Simulation summary

formula, symmetry, case, functional, remark, result
ZnInGaO4, R3m, "Nb on Ga's site, ordered model, charge +2, no free-carrier scattering, 1e20 defects/cm³", HSE06 (partly with r²SCAN force constants) + T-matrix and Boltzmann transport, "the same calculation in r2SCAN missed its lab check on dopants that give free carriers; the real, disordered material conducts heat much less well", "average phonon-defect relaxation rate 1/τ at 0.5 THz, mass mismatch only 0.00059 ns⁻¹; average phonon-defect relaxation rate 1/τ at 1 THz, mass mismatch only 0.0095 ns⁻¹; average phonon-defect relaxation rate 1/τ at 1.5 THz, mass mismatch only 0.052 ns⁻¹; average phonon-defect relaxation rate 1/τ at 2 THz, mass mismatch only 0.17 ns⁻¹; average phonon-defect relaxation rate 1/τ at 3 THz, mass mismatch only 0.30 ns⁻¹; average phonon-defect relaxation rate 1/τ at 4 THz, mass mismatch only 3.8 ns⁻¹"
diamond (carbon), -, "La at a substitutional site, q = +1, n_def = 1 × 10²⁰ cm⁻³, no scattering by free carriers", PBEsol (partly with r²SCAN force constants) + T-matrix and Boltzmann transport, "the same calculation in r2SCAN missed its lab check on dopants that give free carriers; from a small supercell, whose images affect the defect strongly", "average phonon-defect relaxation rate 1/τ at 4 THz, mass mismatch only 11 ns⁻¹; average phonon-defect relaxation rate 1/τ at 6 THz, mass mismatch only 360 ns⁻¹; average phonon-defect relaxation rate 1/τ at 8 THz, mass mismatch only 510 ns⁻¹; average phonon-defect relaxation rate 1/τ at 12 THz, mass mismatch only 85 ns⁻¹; average phonon-defect relaxation rate 1/τ at 16 THz, mass mismatch only 57 ns⁻¹; average phonon-defect relaxation rate 1/τ at 24 THz, mass mismatch only 80 ns⁻¹"
w-aluminum nitride, -, "Ga substituting for Al, electrically neutral, 1x10^20 defects/cc", PBEsol (partly with r²SCAN force constants) + T-matrix and Boltzmann transport, the same calculation in r2SCAN missed its lab check, "average phonon-defect relaxation rate 1/τ at 2 THz, mass mismatch only 0.40 ns⁻¹; average phonon-defect relaxation rate 1/τ at 3 THz, mass mismatch only 2.7 ns⁻¹; average phonon-defect relaxation rate 1/τ at 4 THz, mass mismatch only 14 ns⁻¹; average phonon-defect relaxation rate 1/τ at 6 THz, mass mismatch only 140 ns⁻¹; average phonon-defect relaxation rate 1/τ at 8 THz, mass mismatch only 58 ns⁻¹; average phonon-defect relaxation rate 1/τ at 12 THz, mass mismatch only 48 ns⁻¹"
zinc-blende indium(III) phosphide, "F-43m, #216", "Cu substituting for In, q = -2, n_def = 1 × 10²⁰ cm⁻³, no scattering by free carriers", PBEsol (partly with r²SCAN force constants) + T-matrix and Boltzmann transport, the same calculation in r2SCAN missed its lab check on dopants that give free carriers; the change in the bonds probably reaches beyond the atoms calculated, "average phonon-defect relaxation rate 1/τ at 0.5 THz, mass mismatch only 0.012 ns⁻¹; average phonon-defect relaxation rate 1/τ at 1 THz, mass mismatch only 0.25 ns⁻¹; average phonon-defect relaxation rate 1/τ at 1.5 THz, mass mismatch only 2.4 ns⁻¹; average phonon-defect relaxation rate 1/τ at 2 THz, mass mismatch only 17 ns⁻¹; average phonon-defect relaxation rate 1/τ at 3 THz, mass mismatch only 20 ns⁻¹"
c-boron arsenide, -, "Al substituting for B, electrically neutral, 1x10^20 defects/cc", PBEsol (partly with r²SCAN force constants) + T-matrix and Boltzmann transport, the same calculation in r2SCAN missed its lab check, "average phonon-defect relaxation rate 1/τ at 1.5 THz, mass mismatch only 0.012 ns⁻¹; average phonon-defect relaxation rate 1/τ at 2 THz, mass mismatch only 0.041 ns⁻¹; average phonon-defect relaxation rate 1/τ at 3 THz, mass mismatch only 0.27 ns⁻¹; average phonon-defect relaxation rate 1/τ at 4 THz, mass mismatch only 1.6 ns⁻¹; average phonon-defect relaxation rate 1/τ at 6 THz, mass mismatch only 2.3 ns⁻¹; average phonon-defect relaxation rate 1/τ at 8 THz, mass mismatch only 0.53 ns⁻¹"
monoclinic gallia, -, "As substituting for O, threefold-coordinated O site with two tetrahedral Ga neighbors, +1 charge state, free-carrier scattering neglected, defect concentration 1×10²⁰ cm⁻³", PBEsol (partly with r²SCAN force constants) + T-matrix and Boltzmann transport, the same calculation in r2SCAN missed its lab check on dopants that give free carriers; the longest shear waves are probably too slow, "average phonon-defect relaxation rate 1/τ at 1 THz, mass mismatch only 0.066 ns⁻¹"
3C-silicon carbide, -, "Pt substituting for C, electrically neutral, 1x10^20 defects/cc", HSE06 (partly with r²SCAN force constants) + T-matrix and Boltzmann transport, "the same calculation in r2SCAN missed its lab check; from a small supercell, whose images affect the defect strongly", "average phonon-defect relaxation rate 1/τ at 2 THz, mass mismatch only 4.7 ns⁻¹; average phonon-defect relaxation rate 1/τ at 3 THz, mass mismatch only 65 ns⁻¹; average phonon-defect relaxation rate 1/τ at 4 THz, mass mismatch only 840 ns⁻¹; average phonon-defect relaxation rate 1/τ at 6 THz, mass mismatch only 130 ns⁻¹; average phonon-defect relaxation rate 1/τ at 8 THz, mass mismatch only 66 ns⁻¹; average phonon-defect relaxation rate 1/τ at 12 THz, mass mismatch only 78 ns⁻¹"
zinc-blende gallium(III) arsenide, "F-43m, #216", "Re substituting for Ga, electrically neutral, 1x10^20 defects/cc", r²SCAN + T-matrix and Boltzmann transport, this method missed its lab check, "average phonon-defect relaxation rate 1/τ at 0.5 THz, mass mismatch only 0.034 ns⁻¹; average phonon-defect relaxation rate 1/τ at 1 THz, mass mismatch only 0.90 ns⁻¹; average phonon-defect relaxation rate 1/τ at 1.5 THz, mass mismatch only 17 ns⁻¹; average phonon-defect relaxation rate 1/τ at 2 THz, mass mismatch only 61 ns⁻¹; average phonon-defect relaxation rate 1/τ at 3 THz, mass mismatch only 23 ns⁻¹; average phonon-defect relaxation rate 1/τ at 4 THz, mass mismatch only 8.2 ns⁻¹"
c-boron nitride, -, "C substituting for B, q = -1, C relaxed off-site, no electron–phonon scattering, defect density 1e20 cm⁻³", HSE06 (partly with r²SCAN force constants) + T-matrix and Boltzmann transport, the same calculation in r2SCAN missed its lab check on dopants that give free carriers, "average phonon-defect relaxation rate 1/τ at 3 THz, mass mismatch only 0.00020 ns⁻¹; average phonon-defect relaxation rate 1/τ at 4 THz, mass mismatch only 0.00064 ns⁻¹; average phonon-defect relaxation rate 1/τ at 6 THz, mass mismatch only 0.0035 ns⁻¹; average phonon-defect relaxation rate 1/τ at 8 THz, mass mismatch only 0.012 ns⁻¹; average phonon-defect relaxation rate 1/τ at 12 THz, mass mismatch only 0.085 ns⁻¹; average phonon-defect relaxation rate 1/τ at 16 THz, mass mismatch only 0.45 ns⁻¹"
wurtzite zinc(II) oxide, "P63mc, #186", "Sc substituting for Zn, q = +1, n_def = 1 × 10²⁰ cm⁻³, no scattering by free carriers", PBEsol (partly with r²SCAN force constants) + T-matrix and Boltzmann transport, the same calculation in r2SCAN missed its lab check on dopants that give free carriers, "average phonon-defect relaxation rate 1/τ at 1.5 THz, mass mismatch only 0.093 ns⁻¹; average phonon-defect relaxation rate 1/τ at 2 THz, mass mismatch only 0.32 ns⁻¹; average phonon-defect relaxation rate 1/τ at 3 THz, mass mismatch only 4.0 ns⁻¹; average phonon-defect relaxation rate 1/τ at 4 THz, mass mismatch only 9.2 ns⁻¹"
cubic boron phosphide, -, "S substituting for P, q = +1, n_def = 1 × 10²⁰ cm⁻³, no scattering by free carriers", PBEsol (partly with r²SCAN force constants) + T-matrix and Boltzmann transport, the same calculation in r2SCAN missed its lab check on dopants that give free carriers, "average phonon-defect relaxation rate 1/τ at 1.5 THz, mass mismatch only 4.7e-05 ns⁻¹; average phonon-defect relaxation rate 1/τ at 2 THz, mass mismatch only 0.00015 ns⁻¹; average phonon-defect relaxation rate 1/τ at 3 THz, mass mismatch only 0.00085 ns⁻¹; average phonon-defect relaxation rate 1/τ at 4 THz, mass mismatch only 0.0031 ns⁻¹; average phonon-defect relaxation rate 1/τ at 6 THz, mass mismatch only 0.031 ns⁻¹; average phonon-defect relaxation rate 1/τ at 8 THz, mass mismatch only 0.15 ns⁻¹"
wurtzite beryllia, "P63mc, #186", "B substituting for Be, q = +1, n_def = 1 × 10²⁰ cm⁻³, no scattering by free carriers", HSE06 (partly with r²SCAN force constants) + T-matrix and Boltzmann transport, the same calculation in r2SCAN missed its lab check on dopants that give free carriers, "average phonon-defect relaxation rate 1/τ at 3 THz, mass mismatch only 0.0019 ns⁻¹; average phonon-defect relaxation rate 1/τ at 4 THz, mass mismatch only 0.0060 ns⁻¹; average phonon-defect relaxation rate 1/τ at 6 THz, mass mismatch only 0.034 ns⁻¹; average phonon-defect relaxation rate 1/τ at 8 THz, mass mismatch only 0.13 ns⁻¹; average phonon-defect relaxation rate 1/τ at 12 THz, mass mismatch only 1.1 ns⁻¹; average phonon-defect relaxation rate 1/τ at 16 THz, mass mismatch only 1.1 ns⁻¹"
zinc-blende GaP, F-43m, "Al on Ga's site, neutral, 1e20 defects/cm³", PBEsol (partly with r²SCAN force constants) + T-matrix and Boltzmann transport, the same calculation in r2SCAN missed its lab check, "average phonon-defect relaxation rate 1/τ at 0.5 THz, mass mismatch only 0.0041 ns⁻¹; average phonon-defect relaxation rate 1/τ at 1 THz, mass mismatch only 0.070 ns⁻¹; average phonon-defect relaxation rate 1/τ at 1.5 THz, mass mismatch only 0.40 ns⁻¹; average phonon-defect relaxation rate 1/τ at 2 THz, mass mismatch only 1.7 ns⁻¹; average phonon-defect relaxation rate 1/τ at 3 THz, mass mismatch only 21 ns⁻¹"
bixbyite In2O3, Ia-3, "La on In's site, C2-symmetric In site, neutral, 1e20 defects/cm³", r²SCAN + T-matrix and Boltzmann transport, this method missed its lab check, "average phonon-defect relaxation rate 1/τ at 0.5 THz, mass mismatch only 0.00070 ns⁻¹; average phonon-defect relaxation rate 1/τ at 1 THz, mass mismatch only 0.012 ns⁻¹; average phonon-defect relaxation rate 1/τ at 1.5 THz, mass mismatch only 0.066 ns⁻¹; average phonon-defect relaxation rate 1/τ at 2 THz, mass mismatch only 0.26 ns⁻¹; average phonon-defect relaxation rate 1/τ at 3 THz, mass mismatch only 2.2 ns⁻¹; average phonon-defect relaxation rate 1/τ at 4 THz, mass mismatch only 4.7 ns⁻¹"
cubic aluminum arsenide, -, "B substituting for Al, electrically neutral, 1x10^20 defects/cc", PBEsol (partly with r²SCAN force constants) + T-matrix and Boltzmann transport, the same calculation in r2SCAN missed its lab check, "average phonon-defect relaxation rate 1/τ at 0.5 THz, mass mismatch only 0.00091 ns⁻¹; average phonon-defect relaxation rate 1/τ at 1 THz, mass mismatch only 0.016 ns⁻¹; average phonon-defect relaxation rate 1/τ at 1.5 THz, mass mismatch only 0.10 ns⁻¹; average phonon-defect relaxation rate 1/τ at 2 THz, mass mismatch only 0.54 ns⁻¹; average phonon-defect relaxation rate 1/τ at 3 THz, mass mismatch only 4.6 ns⁻¹; average phonon-defect relaxation rate 1/τ at 4 THz, mass mismatch only 5.7 ns⁻¹"
diamond cubic silicon, -, "N at a substitutional site, 1×10²⁰ cm⁻³ neutral defects, each with 1 unpaired electron and nitrogen relaxed off-center", HSE06 (partly with r²SCAN force constants) + T-matrix and Boltzmann transport, "the same calculation in r2SCAN missed its lab check; leaves out scattering by the defect's spin or reorientation; from a small supercell, whose images affect the defect strongly", "average phonon-defect relaxation rate 1/τ at 1 THz, mass mismatch only 0.0064 ns⁻¹; average phonon-defect relaxation rate 1/τ at 1.5 THz, mass mismatch only 0.033 ns⁻¹; average phonon-defect relaxation rate 1/τ at 2 THz, mass mismatch only 0.11 ns⁻¹; average phonon-defect relaxation rate 1/τ at 3 THz, mass mismatch only 0.75 ns⁻¹; average phonon-defect relaxation rate 1/τ at 4 THz, mass mismatch only 4.6 ns⁻¹; average phonon-defect relaxation rate 1/τ at 6 THz, mass mismatch only 17 ns⁻¹"
zinc-blende gallium antimonide, -, "In substituting for Ga, electrically neutral, 1x10^20 defects/cc", HSE06 (partly with r²SCAN force constants) + T-matrix and Boltzmann transport, the same calculation in r2SCAN missed its lab check, "average phonon-defect relaxation rate 1/τ at 0.5 THz, mass mismatch only 0.0073 ns⁻¹; average phonon-defect relaxation rate 1/τ at 1 THz, mass mismatch only 0.19 ns⁻¹; average phonon-defect relaxation rate 1/τ at 1.5 THz, mass mismatch only 4.3 ns⁻¹; average phonon-defect relaxation rate 1/τ at 2 THz, mass mismatch only 8.3 ns⁻¹; average phonon-defect relaxation rate 1/τ at 3 THz, mass mismatch only 1.1 ns⁻¹"
α-Al2O3, R-3c, "Cr on Al's site, neutral, 3 unpaired electrons, 1e20 defects/cm³", PBEsol (partly with r²SCAN force constants) + T-matrix and Boltzmann transport, the same calculation in r2SCAN missed its lab check; leaves out scattering by the defect's spin or reorientation, "average phonon-defect relaxation rate 1/τ at 2 THz, mass mismatch only 0.076 ns⁻¹; average phonon-defect relaxation rate 1/τ at 3 THz, mass mismatch only 0.47 ns⁻¹; average phonon-defect relaxation rate 1/τ at 4 THz, mass mismatch only 2.0 ns⁻¹; average phonon-defect relaxation rate 1/τ at 6 THz, mass mismatch only 33 ns⁻¹; average phonon-defect relaxation rate 1/τ at 8 THz, mass mismatch only 59 ns⁻¹; average phonon-defect relaxation rate 1/τ at 12 THz, mass mismatch only 28 ns⁻¹"